Simulation summary

crystal, case, method, remark, result
pristine (-111) facet of m-HfO₂, "surface Hf atom (bonded to 6 O, and to F of the adsorbate; 0.9 Å below the adsorbate-free surface's top heavy atom; one of 3 alike) beside reacted F2 (split into 2 × F (on Hf)), adsorbate coverage of 0.76 per nm²", PBEsol ΔSCF on r2SCAN+rVV10 geometries, "its lab check passed, but had no case like this; other products may be lower; less sure for a transition metal in a compound", Hf 4f7/2 core-level shift with respect to the substrate line 0.01 eV
α-cristobalite SiO2(101) with 4.9 single silanols per nm², "Hf atom (in C13H17HfO4; bonded to O and 6 C, and to 2 O of the surface) of the adsorbed product of the step O-Hf(MeCp)2(OMe)* + O3 → O-Hf(MeCp)(OMe)(MeCpO3)* (earlier: Hf(MeCp)2Me(OMe) binds at O-H and loses Me as CH4), coverage 0.61 per nm²", r2SCAN ΔSCF on r2SCAN+rVV10 geometries, not checked against measurements; the product may have lower forms; less sure for a transition metal in a compound, core-level Hf 4f7/2 binding-energy shift (relative to Hf bonded to O and 11 C in gaseous Hf(MeCp)2Me(OMe)) 1.09 eV; initial-state part of the Hf 4f7/2 shift (relative to Hf bonded to O and 11 C in gaseous Hf(MeCp)2Me(OMe)) 1.54 eV; final-state (screening) part of the Hf 4f7/2 shift (relative to Hf bonded to O and 11 C in gaseous Hf(MeCp)2Me(OMe)) -0.45 eV
pristine am-Al₂O₃ surface, "Hf atom (in Cl3Hf; bonded to 3 Cl, and to 2 O of the surface) of reacted HfCl4 (split into Cl3Hf (on Al and O) and Cl (on Al)), adsorbate coverage of 0.90 per nm²", HSE06 ΔSCF on r2SCAN+rVV10 geometries, "not checked against measurements; one small patch, and a learned potential made the glass; other products may be lower; less sure for a transition metal in a compound", shift in Hf 4f7/2 core ionisation energy relative to hafnium attached to 4 Cl in HfCl₄ gas -0.74 eV